Within HSE06 on r2SCAN+rVV10 geometries, a substrate-free ZrO$_{2}$ film with a thickness of 8 cation layers, cut parallel to the (011) plane of the polar Pca21 crystal (polar axis ∥ c, adsorbate-free) (remark: not checked against measurements; it may have no barrier to the lower form; only metastable; the k-mesh can miss a band edge) is found to have an ionization potential E$_{vac}$ − E$_{VBM}$ at the positively polarized surface of 5.29 eV, an ionization energy of the negative polar surface of 7.14 eV, an EA of the positively polarized surface of 1.56 eV, an EA (negative polar face) of 3.41 eV and a computed electronic band gap (counting any surface states) of 3.73 eV.